DFT results

- Ga3Al3NP5 (Cm), +3% uniaxial strain along [010]: GFN1-xTB (tight binding) cell volume per atom 20.7 A^3/atom
- TaW (Cmme), ε_biax = -1% in the (100) plane: r2SCAN cell volume per atom 16.7 A^3/atom
- PdPtS2 (Pmmm), Pmmm order with 33% unlike pairs: MACE-MPA-0 (machine-learned potential) relative energy vs. Pmm2 ordering 4.971 meV/atom
- cubic BaTiO3 (Pm-3m), -1% uniaxial strain along [001]: PBE computed smallest valence-to-conduction band gap at the same k-point 1.877 eV [lab value: unstrained BaTiO3 (Pm-3m): band gap 3.41 eV (thermal gap from high-temperature equilibrium conductivity (above 600 C), conductivity minimum vs PO2)]
- Nb2CSi (Pmmn), under 12 GPa pressure: PBE distance from niobium to the furthest atom in its first coordination sphere 2.345 angstrom, relative volume change -5.575 %
- V3Mn3Sn2 (Pm), -1% uniaxial strain along [010]: PBEsol cell volume per atom 14.0 A^3/atom
- Cd2MnZnTe4 (Cm): PBEsol cell length a 14.79 angstrom, b-axis lattice constant 4.471 angstrom, c-axis length 7.750 angstrom, ρ 5.631 g/cm3, average nearest-neighbor distance ⟨d_NN⟩ 2.690 angstrom, angle β between the conventional lattice vectors a and c 99.96 deg
- HfVN2 (Pmmn), Pmm2-ordered, unlike-pair fraction 50%: SevenNet-l3i5 (machine-learned potential) relative energy vs. P-6m2 ordering 19.44 meV/atom